{"formula": "BiYSbO4Br", "sg": "#139", "xc": "LDA", "remark": "doubtful: it includes the strain energy of another functional's geometry", "ΔH_mix relative to YBi2O4Br (P4/mmm) and YSb2O4Br (P4/mmm) [meV per atom]": -15.83}